Calculated properties

Crystal	Case	Method	Remark	Electron affinity χ [eV]
MoS<sub>2</sub>	two-dimensional crystal, +0.5% biaxial strain in its plane	PBEsol	-	4.26
BiInSe<sub>3</sub>	two-dimensional crystal, +3% biaxial strain in its plane	HSE06	doubtful	4.77
Bi<sub>2</sub>Se<sub>3</sub>	two-dimensional crystal	PBEsol	-	5.10
Pb3Ge5S3Se5	sheet, on the lattice of Sn3Ge5S3Se5	HSEsol	doubtful	4.29
MoSe<sub>2</sub>	two-dimensional crystal	r2SCAN	-	4.05
Ga2SeS	sheet, -2% biaxial strain in its plane	PBE+D3(BJ)	doubtful	3.72
Bi<sub>2</sub>S<sub>3</sub>	two-dimensional crystal, on the lattice of Bi2Se3	HSE06@PBE	-	5.50
CrI3	sheet, +3% biaxial strain in its plane	WC	-	4.45
Hf2Sn2S3Se5	sheet	LDA	-	5.48
ZrS<sub>2</sub>	two-dimensional crystal, +1% biaxial strain in its plane	PBE	-	5.22
TiSe<sub>2</sub>	two-dimensional crystal, on the lattice of SnSe2	r2SCAN	-	5.52
ZnBi<sub>2</sub>Te<sub>4</sub>	two-dimensional crystal, +1.2% biaxial strain in its plane	LDA	-	4.66